Simulation summary

With r²SCAN+rVV10 with HSE06 band edges, we obtain for a Te vacancy defect in Ga2TeSe4 (space group I4/m, no. 87) (in the growth limit that most favours this defect) a formation energy with Fermi level in mid gap of 0.63 eV.
Calculations on an O vacancy defect in Tl2PbSe2O8 (space group R-3m, no. 166) (equilibrated with the material's decomposition phases, lattice site 6c (0, 0, 0.32)) with r²SCAN+rVV10 with HSE06 band edges (remark: further charges may be stable; The perfect crystal gains by a distortion that a defect or a carrier set off in another calculation, so it is probably unstable at 0 K, and these numbers are for the undistorted form) yield a formation energy with Fermi level in mid gap of -0.05 eV.
Calculations on a Sn vacancy defect in Sn2BeMgAs4 (space group I-4, no. 82) (Wyckoff position 2d (0, 0.5, 0.75), growth conditions most favorable for the defect) with r²SCAN+rVV10 with HSE06 band edges (remark: further charges may be stable) yield a formation energy with Fermi level in mid gap of 1.73 eV.
Calculations on O on P's site in SrCaP2 (space group P-62m) (site 2e at 0 0 0.19, in the growth that favours it most) with r²SCAN+rVV10 with HSE06 band edges yield a formation energy with Fermi level in mid gap of 1.67 eV.